Calculated properties

CpH adsorbed on Rh(111) precovered with 7.9 CO per nm² (lateral cell area: 1.01 nm²) was studied in rev-vdW-DF2, where its net Bader charge of the adsorbate equals 0.17 e, its adsorption-induced work function change equals -0.80 eV and its wavenumber of the stiffest harmonic adsorbate mode equals 3122 cm^-1.
A Cl atom (bonded to Si of the surface) of reacted SiCl4 (split into Cl3Si (on Ni and Si) and Cl (on Si)) on NiSi(010) (clean surface, Pnma indexing, b = shortest axis) (adsorption density 0.89 nm⁻²) was studied in r2SCAN ΔSCF on r2SCAN+rVV10 geometries (remark: not checked against measurements; the thin slab distorts; the surface is metastable, as it has a lower form; other products may be lower), where its ΔBE(Cl 2p3/2) vs. Cl bonded to Si in SiCl4(g) (adsorbate-free surface work function Φ added) equals -3.40 eV, its initial-state Cl 2p3/2 chemical shift referenced to Si-bonded Cl in the free SiCl4 molecule, after adding the surface's pre-adsorption work function equals -0.71 eV and its screening term in ΔEB(Cl 2p3/2) relative to Si-bound Cl in SiCl4(g), with the adsorbate-free work function φ added to the Fermi-referenced EB equals -2.69 eV.
Na on Ta's site in amorphous Ta50C25N25 (mean over sites) was studied in DFT (r2SCAN) (remark: a learned potential made the glass), where its Bader partial charge of sodium equals 0.79 e, its atoms-in-molecules (AIM) volume of Na equals 6.5 Å³, its μ(Na) equals 0.0 μB and its nearest-neighbor distance of Na equals 2.18 Å.
Within ωB97M-V//ωB97X-D3(BJ), the gas-phase dissociative electron attachment e⁻ + TaOF → TaF + O⁻ (remark: not checked against measurements; spin-contaminated) is found to have a thermodynamic energy threshold E_thr at 0 K of 6.20 eV.
Si(nPr)(OMe)3 adsorbed on hydroxylated monoclinic HfO2(-111), with 2.3 terminal OH and 2.3 bridging OH per nm² (0.76 intact molecules per nm²) was studied in HSE06-D3//r2SCAN+rVV10 (remark: not checked against measurements), where its E_slab+ads − E_slab − E_ads,free equals -2.41 eV.
(211) cleavage of Mo (molybdenum) [Im-3m, no. 229] (split where the atomic layer spacing is 1.29 Å) was studied in DFT (r2SCAN), where its unrelaxed separation energy at an opening displacement of 1.05 Å equals 3.338 J m-2, its unrelaxed separation energy at an opening displacement of 1.4 Å equals 4.371 J m-2, its unrelaxed separation energy at an opening displacement of 1.9 Å equals 5.354 J m-2, its unrelaxed separation energy at an opening displacement of 2.6 Å equals 6.161 J m-2, its unrelaxed separation energy at an opening displacement of 3.6 Å equals 6.667 J m-2 and its ideal work of separation (rigid, fully separated) equals 6.905 J m-2.
Within HSE06 (relaxed in HSE06), interstitial O in a non-crystalline In-Ga-Zn mixed oxide (In:Ga:Zn = 1:1:2 by moles of metal) (at a site where it rests at charge 0 as a peroxide ion, with O bonded to Ga at 2.13 Å, Zn at 2.16 Å, In at 2.22 Å, and O bonded to Ga at 1.91 Å, Zn at 2.10 Å, Zn at 2.11 Å) (remark: a learned potential made the glass; not checked against measurements, and a related check on crystals missed; the RPA puts such levels lower in energy; one site in one model; includes a lasting rearrangement of the glass) is found to have a (0/-2) defect level below the bottom of the conduction band of 0.91 eV.
Within ωB97M-V/SMD//B3LYP-D4, the first transition state in the aqueous cleavage of the Si-H bond of SiH3-H by F⁻ (3 further explicit waters, etchant at 1 mol/L, associative path; at this point: Si-F forms) is found to have a Wiberg bond order between the central Si and the leaving H of 0.95, an IAO charge on the central Si atom of 0.62 e, a partial charge on the leaving hydrogen from intrinsic atomic orbital analysis of -0.17 e and a Si-F WBO (bond being formed) of 0.12.